CdSn3O7 (space group P-1) / r2SCAN / volume: 12.6 Å³/atom
Nb2O15Sr4Ti3 (space group R-3m), (01-12) surface / r2SCAN / ionization energy: 5.77 eV
Cd2CoO6Te (space group P21/c) / r2SCAN / bulk modulus: 163 GPa
Li3Al2O4 (space group P-3m1) / r2SCAN / bulk modulus: 107 GPa